Calculated properties

With PBEsol, we obtain for Rb2CdZn2O4 (space group C2/m) (remark: doubtful) a hole mass (harmonic mean over directions) of 1.594 m_e. With PBEsol, we obtain for tetragonal Ag1 Br1 K2 O1 (space group P4/mmm) (remark: doubtful) a hole mass (harmonic mean over directions) of 1.375 m_e. Calculations on SrCaRuH6 (space group F-43m) with WC (remark: doubtful) yield a hole mass (harmonic mean over directions) of 8.731 m_e. Calculations on rhombohedral K1 N1 O3 (space group R3m) (+1% biaxial strain in the (10-10) plane, other dimensions held) with PBEsol (remark: doubtful) yield a hole mass (harmonic mean over directions) of 3.502 m_e. Calculations on orthorhombic ordered Sr0.5Ca0.5Br2 (space group Cmmm) with r2SCAN yield a hole mass (harmonic mean over directions) of 1.880 m_e. With LDA, we obtain for rhombohedral Al1 P1 Se1 Zn1 (space group R3m) a hole mass (harmonic mean over directions) of 0.294 m_e. With r2SCAN+D3(BJ)-ATM, we obtain for orthorhombic Br3 I2 Nb1 Rb2 Se1 (space group Fmm2) (remark: doubtful) a hole mass (harmonic mean over directions) of 1.152 m_e. With r2SCAN, we obtain for BaAu2O2 (space group I41/amd) a hole mass (harmonic mean over directions) of 0.470 m_e.